{"compound": "a free-standing (-111) film of 5 cation layers cut from monoclinic (P21/c) Hf0.5Zr0.5O2", "system": "Hf and Zr in alternate planes, with 4 × (O replaced by NH) on each face per 44 Å² cell", "method": "r²SCAN+rVV10", "remark": "not checked against measurements; sensitive to the arrangement of H", "mean bond length of N bound to 4 cations (at the face with the higher vacuum level) [Å]": 2.13, "mean Bader charge of N bound to 4 cations (at the face with the higher vacuum level) [e]": -1.69, "mean bond length of NH bound to 3 cations (at the face with the higher vacuum level) [Å]": 2.26, "mean Bader charge of NH bound to 3 cations (at the face with the higher vacuum level) [e]": -1.24, "mean bond length of NH2 bound to 2 cations (at the face with the higher vacuum level) [Å]": 2.32, "mean Bader charge of NH2 bound to 2 cations (at the face with the higher vacuum level) [e]": -0.64}
{"compound": "free-standing HfO2 slab (parent phase: monoclinic P21/c, orientation: (-101), cation layers: 8)", "system": "top and bottom surfaces each with 1 × (3 O exchanged for 2 N) per 35 Å² cell", "method": "r²SCAN+rVV10", "remark": "not checked against measurements", "mean bond length of N bound to 4 cations (inside the film) [Å]": 2.15, "mean Bader charge of N bound to 4 cations (inside the film) [e]": -1.72}
{"compound": "free-standing (110) slab of polar orthorhombic (Pca21) ZrO2 with 8 cation layers", "system": "polar c axis, 3 NH substituting for O per face in a 37 Å² surface cell", "method": "r²SCAN+rVV10", "remark": "not checked against measurements", "mean bond length of N bound to 4 cations (inside the film) [Å]": 2.16, "mean Bader charge of N bound to 4 cations (inside the film) [e]": -1.64}
{"compound": "a free-standing (010) film of 10 cation layers cut from β (C2/m) Ga2O3", "system": "indexed on a 12.2 × 3.0 × 5.8 Å cell, with 3 × (O replaced by NH) on each face per 69 Å² cell", "method": "r²SCAN+rVV10", "remark": "not checked against measurements", "mean bond length of N bound to 4 cations (inside the film) [Å]": 1.96, "mean Bader charge of N bound to 4 cations (inside the film) [e]": -1.59}
{"compound": "freestanding AlN thin film with (0001) orientation and 6 cation layers derived from the wurtzite structure (P63mc)", "system": "(2×2) cell, OH⁻(ads) on the (+) face, H⁺(ads) on the (−) face, 3 of each per 33 Å²", "method": "r²SCAN+rVV10", "remark": "not checked against measurements", "mean bond length of N bound to 4 cations (at the polarization's positive face) [Å]": 1.91, "mean Bader charge of N bound to 4 cations (at the polarization's positive face) [e]": -2.37, "mean bond length of NH bound to 3 cations (at the polarization's positive face) [Å]": 2.01, "mean Bader charge of NH bound to 3 cations (at the polarization's positive face) [e]": -1.57, "mean bond length of NH2 bound to 2 cations (at the polarization's positive face) [Å]": 2.02, "mean Bader charge of NH2 bound to 2 cations (at the polarization's positive face) [e]": -0.83}